First-principles data

At the DFT-r2SCAN level, trigonal BePd₃Zr₃Sb₂ (P3m1) shows an average volume per atom of 20.4 A^3/atom. At the DFT-r2SCAN level, Na2ZnCoO4 (Pc) shows a mass density of 3.63 g/cm^3 and a cohesive energy (E_coh) of 3.95 eV/atom. At the DFT-HSE06 level, Lu4In2O9 (C2/m) shows a theoretical electronic band gap of 4.21 eV. According to r2SCAN+U, VClF2 (Ima2) has a mass density of 3.26 g/cm^3.